Compound; Space group; System; Method; Calculated direct band gap [eV]
cubic Li3As; Pm-3n; with the lattice vectors of Li3P; DFT-HSE06; 1.498